According to r2SCAN+rVV10, LiNi₄Al₈ (space group I4/mmm, No. 139) has an elongation of the crystal's equilibrium form of 1.05, an equilibrium morphology flatness of 1, a Wulff area ratio A_{hkl}/A_total for the dominant form of 35 %, a mean specific surface energy of the Wulff polyhedron of 1.70 J m-2, a formation energy at a particle size of 5 nm of -0.280 eV per atom and a Wulff crystal sphericity of 0.94.

According to r2SCAN, Ti4FeZn (space group P4/mmm) has an elongation of the crystal's equilibrium form of 1, an equilibrium morphology flatness of 1.21, a Wulff area ratio A_{hkl}/A_total for the dominant form of 24.3 %, a mean specific surface energy of the Wulff polyhedron of 2.15 J m-2, a formation energy at a particle size of 5 nm of 0.108 eV per atom and a Wulff crystal sphericity of 0.96.

According to r2SCAN, Sr3Ru2O7 (space group Ccce) has an elongation of the crystal's equilibrium form of 1.01, an equilibrium morphology flatness of 1.442, a Wulff area ratio A_{hkl}/A_total for the dominant form of 42 %, a mean specific surface energy of the Wulff polyhedron of 0.98 J m-2, a formation energy at a particle size of 5 nm of -2.123 eV per atom and a Wulff crystal sphericity of 0.88.

According to r2SCAN, Ti₃Al₇ (space group C2/m, No. 12) has an elongation of the crystal's equilibrium form of 1.06, an equilibrium morphology flatness of 1.01, a Wulff area ratio A_{hkl}/A_total for the dominant form of 41.1 %, a mean specific surface energy of the Wulff polyhedron of 1.58 J m-2, a formation energy at a particle size of 5 nm of -0.240 eV per atom and a Wulff crystal sphericity of 0.90.